First-principles data

We ran PET-MAD-S 1.6+D3(BJ) (machine-learned potential) on H₈As₂ClF [F4̄3m] and found that its energy of formation is -0.19 eV/atom.
When Pt₁₂Ag₃Sn [P4/mmm] is calculated with TM (remark: doubtful: it includes the strain energy of another functional's geometry), the energy of formation is -0.09 eV/atom.
When Mn₂NiSn [P4/mmm] is calculated with DFT-r2SCAN, the energy of formation is -0.11 eV/atom.
When Cu₂ZnBr₂I₂ [P1] is calculated with DFT-r2SCAN, the energy of formation is -0.64 eV/atom.
We ran DFT-r2SCAN on WNb₂S₂Te₄ [P3m1] (remark: doubtful: it includes the strain energy of another functional's geometry) and found that its energy of formation is -0.49 eV/atom.
We ran mBEEF on FePbTeO6 [P-31c] (remark: doubtful: it includes the strain energy of another functional's geometry) and found that its energy of formation is -1.38 eV/atom.
We ran PET-MAD-S 1.6 (machine-learned potential) on TaWCN [P3m1] (remark: doubtful: it relaxed to a cell whose proportions differ from the given one's by over 8%) and found that its energy of formation is -0.42 eV/atom.
When CaMgGe₂P₄ [I4̄] is calculated with PET-MAD-S 1.6+D3(BJ) (machine-learned potential), the energy of formation is -0.48 eV/atom.
When Na₂YBiO₄ [P2/m] is calculated with DFT-HSE06 (remark: doubtful: it includes the strain energy of another functional's geometry), the energy of formation is -2.10 eV/atom.
We ran SevenNet-l3i5 (machine-learned potential) on Zr₂Pt₃Pd₃ [Pmmm] and found that its energy of formation is -0.92 eV/atom.
When Co₄Pd₃Ni₃ [P3m1] is calculated with DFT-HSE06, the energy of formation is -0.12 eV/atom.
We ran MS-PBEl on CaLaFe₄Ge₄ [P4/mmm] (remark: doubtful: it includes the strain energy of another functional's geometry) and found that its energy of formation is -0.39 eV/atom.
We ran MACE-MPA-0 (machine-learned potential) on sodium oxide (Na₂O) [P6₃mc] and found that its energy of formation is -1.21 eV/atom. Experimentally, Na2O (Fm-3m) has a formation enthalpy of -1.438 eV/atom (291 K).
When Ag₂SbScSe₄ [Ama2] is calculated with MACE-MPA-0 (machine-learned potential) (remark: doubtful: it relaxed to a cell whose proportions differ from the given one's by over 8%), the energy of formation is -0.50 eV/atom.
When Ti₂NiAl₃ [Cmmm] is calculated with DFT-r2SCAN, the energy of formation is -0.48 eV/atom.
We ran DFT-PBEsol on PbMn₄Se₂Te₃ [I4̄m2] and found that its energy of formation is -0.02 eV/atom.
We ran r2SCAN+D3(BJ) on Ti2PtS6 [P-3m1] and found that its energy of formation is -1.21 eV/atom.
We ran MACE-MPA-0 (machine-learned potential) on BaSnSb₂O₈ [C2/m] and found that its energy of formation is -1.77 eV/atom.
We ran MACE-MPA-0 (machine-learned potential) on MoSTe [Imma] and found that its energy of formation is -0.01 eV/atom.
We ran MACE-MPA-0 (machine-learned potential) on BaBiSe₃ [P1̄] and found that its energy of formation is -0.90 eV/atom.
When zinc orthovanadate (Zn₃V₂O₈) [C2/m] is calculated with DFT-r2SCAN, the energy of formation is -2.11 eV/atom.
When Sc₈Ru₂ZnCu [I4/mmm] is calculated with DFT-r2SCAN (remark: doubtful: it includes the strain energy of another functional's geometry), the energy of formation is -0.34 eV/atom.
When Li3AgLu4Te8 [P-3m1] is calculated with optPBE-vdW, the energy of formation is -1.18 eV/atom.
When In₂HfC [P6₃/mmc] is calculated with DFT-PBEsol, the energy of formation is 0.74 eV/atom.